Simulation summary

3C-carborundum (F-43m, #216), Er_{Si} defect
functional: r2SCAN
remark: the spin is unsure
N_unpaired (excluding 4f, q = +1): 2
N_unpaired (excluding 4f, q = 0): 1
N_unpaired (excluding 4f, q = -1): 0.0